DFT results

InP [F4̄3m, cubic], In-site Mn at the 30° P-core Shockley partial, Burgers vector 1/6⟨112⟩, line along ⟨110⟩, glide plane (111), core structure: glide set, with its core atoms paired along the line, one defect per 16.7 Å of line by r2SCAN → nearest-neighbour distance of Mn in the bulk, charge state -1 2.46 angstrom, Löwdin partial charge of Mn in the bulk for the -1 charge state 1.09 e, Hirshfeld moment on the Mn atom in the bulk crystal (q = -1) 4.35 μ_B
am-In₂O₃, O atom (neighbours In at 2.08 Å (which has 4 O), In at 2.11 Å (5 O), In at 2.17 Å (6 O)), undefected host, quenched structure no. 7 by HSE06 ΔSCF on r2SCAN geometries (remark: not checked against measurements; a learned potential made the glass) → O 1s core-level shift (CLS) from the mean O binding energy in the pristine film -0.27 eV
amorphous In-Zn oxide (In:Zn = 5:1), O atom (bonded to 4 In at 2.15 to 2.35 Å), defect-free, quenched sample 6 by LAK on r2SCAN geometries (remark: such values missed their lab check; a learned potential made the glass) → ¹⁷O NMR quadrupolar coupling parameter C_Q -1.72 MHz
amorphous mixed oxide of indium, gallium and zinc in the atomic proportions 4:1:1, In atom (bonded to 7 O at 2.10 to 2.62 Å), undefected host, quenched structure no. 6 by r2SCAN with semicore states (remark: such values missed their lab check, which had only other elements; a learned potential made the glass) → ¹¹⁵In C_Q 195 MHz
InAlP₂ [P4̄m2, tetragonal], Mo-for-In substitution by DD-RSH-CAM → emission bandwidth at 300 K for electron capture by a center of charge +1 0.29 eV
O at the Ir/TaN coincidence phase boundary, (111) plane of Ir against the N-terminated (0001) plane of WC-type TaN, most stable interstitial site that displaces no host atom, one solute atom per 1.02 nm², matched at 16:13 surface cells, rotated by 13.9°, TaN strained by 2.7% and 2.7% by r2SCAN (remark: not checked against measurements; an idealized interface, with no sites tried inside the TaN) → segregation energy from substitutional solution in bulk iridium (negative when the solute is bound) -2.21 eV
Sb substituted at the Nb position in non-crystalline Ni₆₀Nb₄₀, sample mean, one value per site by RPBE on r2SCAN geometries (remark: not checked against measurements; a learned potential made the glass; only 1 site gave a value; sites were chosen for an easy hop of the host's atom) → dopant–vacancy pair binding energy, adjacent Nb vacancy, positive if attractive 0.03 eV, barrier to jump into a neighbouring Nb vacancy 0.44 eV
single-layer GaSe-structured AlTe atop a polar single layer of α-In₂Se₃-structured In₂S₃, 1×1/1×1 supercell, strain on the polar layer, polarization pointing toward GaSe-type AlTe, which sits on the polar layer's fourfold-coordinated side by optB86b-vdW (remark: not checked against measurements) → electrostatic potential jump across the slab, top minus bottom vacuum 1.569 V